[HSE06] Si-I, Pt–F complex (Pt_{Si}–Fᵢ), charge 0, spin 1/2, about Cs symmetry, nucleus: Si with 4 Si at 2.34 to 2.37 Å, 4.02 Å from the atom with the most spin, mean of 2 alike (remark: sensitive to the k-mesh; the isotropic part lacks core polarization): principal ²⁹Si hyperfine value (smallest in size) = -12.5 MHz, principal ²⁹Si hyperfine value (middle in size) = -12.6 MHz, principal ²⁹Si hyperfine value (largest in size) = -21.9 MHz